[r²SCAN+U] Sr4Fe4O11 (space group Cmmm, #65), T = 600 K: lattice thermal conductivity = 2.0 W m⁻¹ K⁻¹, phonon thermal conductivity of the isotopically pure crystal = 2.0 W m⁻¹ K⁻¹, κ_lat (grain size 100 nm) = 1.9 W m⁻¹ K⁻¹, phonon thermal diffusivity Dph = 0.63 mm²/s, ρc_v = 3.21 MJ/(m³ K), heat-capacity-weighted phonon–phonon linewidth in per cent of frequency = 6.9